Computed values

formula; symmetry; theory; result
Nb2PbC; P63/mmc; PET-OMAD-S (machine-learned potential); "elastic stiffness constant C44 65.53 GPa; Poisson's ratio (Voigt–Reuss–Hill average) 0.300; polycrystalline P-wave velocity 4.717 km/s; transverse sound velocity vt of the polycrystalline aggregate 2.523 km/s; elastic Debye temperature θD 331.4 K"
LaSc2ZnN; P4/mmm; MACE-MPA-0 (machine-learned potential); "elastic stiffness constant C44 38.50 GPa; Poisson's ratio (Voigt–Reuss–Hill average) 0.278; polycrystalline P-wave velocity 5.290 km/s; transverse sound velocity vt of the polycrystalline aggregate 2.934 km/s; elastic Debye temperature θD 357.8 K"
Au1 Bi4 Pd2; R-3m; MACE-MPA-0 (machine-learned potential); "elastic stiffness constant C44 21.04 GPa; Poisson's ratio (Voigt–Reuss–Hill average) 0.383; polycrystalline P-wave velocity 2.676 km/s; transverse sound velocity vt of the polycrystalline aggregate 1.165 km/s; elastic Debye temperature θD 132.7 K"
Au1 Ba6 Cd1; I4/mmm; PET-MAD-S 1.6 (machine-learned potential); "elastic stiffness constant C44 8.04 GPa; Poisson's ratio (Voigt–Reuss–Hill average) 0.313"